Calculated properties

monoclinic ZnHg2Te3 (space group C2); r2SCAN+SOC; ΔEf -0.26 eV per atom
orthorhombic Bi2ScNaAs2 (space group Pmm2); PET-OMat-S (machine-learned potential); cell volume per atom 26.1 Å³ per atom